Calculated properties

uncoated GaN(10-10) substrate, ordered monolayer of the carboxylic acid C7H5F9O2 (R-COOH → RCOO* + H*, R = 1H,1H,2H,2H-perfluorohexyl, H* on a surface anion), 2.03 molecules per nm², 1 per cell
functional: rev-vdW-DF2
remark: this kind of calculation missed its lab check; such changes were mostly too negative
Φ_coated − Φ_uncoated (step in E_vac at zero band bending): -0.08 eV

clean Ni(111), ordered monolayer of the alcohol C10H5F17O (R-OH → RO* + ½ H2, R = 1H,1H,2H,2H-perfluorodecyl), 2.75 molecules per nm², 1 per cell
functional: r2SCAN+rVV10 on rev-vdW-DF2 geometries
remark: this kind of calculation missed its lab check; such changes were mostly too negative
ΔWF upon coating: 0.11 eV

clean Ag(111), ordered monolayer of the phosphonic acid C4H11O3P (R-PO(OH)2 → RPO3* + H2, R = butyl), 4.63 molecules per nm², 1 per cell
functional: rev-vdW-DF2
remark: this kind of calculation missed its lab check; such changes were mostly too negative
ΔWF upon coating: 0.42 eV

clean monoclinic ZrO2(-111), ordered monolayer of the phosphonic acid C7H9O3P (R-PO(OH)2 → RPO3H* + H*, R = benzyl, H* on a surface anion), 2.25 molecules per nm², 1 per cell
functional: BEEF-vdW on rev-vdW-DF2 geometries
remark: this kind of calculation missed its lab check; such changes were mostly too negative; protons moved, so the layer isn't quite the equation's product
Φ_coated − Φ_uncoated (step in E_vac at zero band bending): -0.58 eV